{"formula": "XeF2 adsorbed on α-cristobalite SiO2(101) with 4.9 Si-CH3 per nm²", "case": "coverage 0.61 per nm², reacted: split into XeCH3F (with CH3 from the surface, unbound) and F (on Si), 1 Xe-F bond opened", "xc": "rev-vdW-DF2//r2SCAN+rVV10", "remark": "not checked against measurements; other products may be lower", "reactive adsorption energy E_ads vs. gas-phase adsorbate (more negative = stronger binding) [eV]": -1.97}
{"formula": "NF3 adsorbed on Si(111)-(1×1)-H with monolayer H termination of the top Si atoms", "case": "coverage 0.87 per nm², reacted: split into NF2 (on Si) and F (on Si), 1 F-N bond opened", "xc": "rev-vdW-DF2//r2SCAN+rVV10", "remark": "not checked against measurements; other products may be lower", "reactive adsorption energy E_ads vs. gas-phase adsorbate (more negative = stronger binding) [eV]": -2.25}